{"formula": "GaInCr4N2", "sg": "P-6m2", "xc": "r²SCAN", "total magnetic moment per atom [μ_B/atom]": 0.00}
{"formula": "C15H17N3O5", "sg": "P2_1", "xc": "r²SCAN+rVV10", "conduction-band effective mass [m_0]": 16.00}
{"formula": "Sn4Ir3RhSr2", "sg": "P-4m2", "xc": "r²SCAN", "shear modulus [GPa]": 31.9, "Young's modulus E [GPa]": 87.5, "Poisson's ratio σ": 0.37, "ρ_calc [g/cm³]": 9.92, "bulk modulus [GPa]": 112, "universal elastic anisotropy (A_U)": 0.15}
{"formula": "CeCaKBr6", "sg": "P-31c", "xc": "r²SCAN+U", "magnetic moment on the cerium atom [μB]": 1.01}
{"formula": "Sc2Rh2Ga3", "sg": "C2/m", "xc": "r²SCAN", "nearest-neighbour Rh–Ga distance [Å]": 2.54, "nearest-neighbour Sc–Rh distance [Å]": 2.74}
{"formula": "ZnAgCsCl5", "sg": "C2/c", "xc": "r²SCAN+rVV10", "effective electron mass in the c direction [m_0]": 0.38, "electron mass parallel to the b-axis [m_0]": 38}
{"formula": "CaPt2Zn3", "sg": "P6/mmm", "xc": "r²SCAN", "avg. Bader vol. (Ca) [Å³]": 13.6, "avg. Bader vol. (Pt) [Å³]": 23.8, "avg. Bader vol. (Zn) [Å³]": 14.8}
{"formula": "CuTmSb2", "sg": "P4/nmm", "xc": "r²SCAN", "avg. Bader vol. (Tm) [Å³]": 16.3, "avg. Bader vol. (Cu) [Å³]": 14.9, "avg. Bader vol. (Sb) [Å³]": 28.8}
{"formula": "BeCuScP2", "sg": "P3m1", "xc": "r²SCAN", "imaginary part of the interband dielectric function at 0.5 eV": 0.92, "imaginary part of the interband dielectric function at 0.75 eV": 3.1, "imaginary part of the interband dielectric function at 1 eV": 6.1, "imaginary part of the interband dielectric function at 1.25 eV": 13, "imaginary part of the interband dielectric function at 1.5 eV": 18, "imaginary part of the interband dielectric function at 2 eV": 17}
{"formula": "alpha′-calcium borohydride", "xc": "HSE06", "calculated electronic band gap [eV]": 6.63}
{"formula": "NiMoV", "sg": "P4/nmm", "xc": "r²SCAN", "L* value": 84, "CIE a*": -1, "colour coordinate b*": 2, "C* (CIELAB color)": 3}
{"formula": "Al6Pt4Ca", "sg": "P-6m2", "xc": "r²SCAN", "plasma frequency [eV]": 5.00, "square root of the mean-square Fermi velocity [×10⁵ m/s]": 6.01, "λ × ρ_0 [×10⁻¹⁶ Ω m²]": 13.9, "ω_p,min [eV]": 3.99, "maximum Drude plasma frequency [eV]": 6.57, "resistivity × MFP along the best axis [×10⁻¹⁶ Ω m²]": 9.35}
{"formula": "ZnSc8C4", "sg": "C2/m", "xc": "r²SCAN", "magnetic moment on the zinc atom [μB]": -0.07}
{"formula": "PdAu6In", "sg": "P-6m2", "xc": "r²SCAN", "L* value": 85, "CIE a*": 0.00, "colour coordinate b*": 12, "C* (CIELAB color)": 12}
{"formula": "HgLi2K3F8", "sg": "P-3m1", "xc": "r²SCAN", "magnetisation μ_0M [T]": 0.053, "spin polarization P at the Fermi energy [%]": -100}
{"formula": "C18H14O", "sg": "P-1", "xc": "r²SCAN+rVV10", "avg. Bader vol. (C) [Å³]": 10.1, "avg. Bader vol. (H) [Å³]": 6.6, "avg. Bader vol. (O) [Å³]": 18.7}